Calculated properties

Formula  Space group  System  Theory  Result
cubic Y5Th3Ru8  Pm-3m  -  r2SCAN+rVV10  ΔHf -0.4 eV/atom
GeF3(NMe2), 200 °C  -  -  B3LYP-D3(BJ) saddle energies with OrbMol vibrations in transition-state theory  log10 selectivity towards oxide 0.73
hexagonal YPt2Sn  P6_3/mmc  -  r²SCAN  ΔHf -1.1 eV/atom
FeGe2  I4/mcm  -  r²SCAN  mean atomic volume 14 Å³/atom
orthorhombic K3TaS4  Pnma  P replacing S  r2SCAN+rVV10  acceptor emission bandwidth at RT 0.42 eV; Huang-Rhys factor of the defect 16.7
orthorhombic Sr3Cu2Au2  Immm  (0 1 0) face  PBE  work function 2.6 eV
orthorhombic La2CoPd  Amm2  -  r²SCAN  mean atomic volume 24 Å³/atom
monoclinic Sr2P2Se6  P2_1/c  H at an interstitial site  r2SCAN+rVV10, against HSE06's band edges  distance of the deepest charge transition level from the closer band edge 1.58 eV; donor depth below Ec 1.59 eV; acceptor level of interstitial hydrogen above the valence-band maximum 1.58 eV
NbReO6  C2  start: r²SCAN  GW (G₀W₀@r2SCAN)  calculated electronic band gap 2.9 eV
LiBa2Si3  P6/mmm  -  PBE  total magnetic moment per atom 0.0 μ_B/atom
tetragonal YCo2B2C  I4/mmm  H at an interstitial site  r²SCAN  H binding energy (one added atom) -0.34 eV; ΔV_rel(H_i) 0.9 Å³; ΔM_tot of the cell on adding one H atom 0.70 μ_B
tetragonal ZrCu4Al8  I4/mmm  -  r²SCAN  density 4.96 g/cm^3; energy above the convex hull of competing phases 26 meV per atom; cohesive energy 4.14 eV/atom; DOS at the Fermi level 0.27 per eV per atom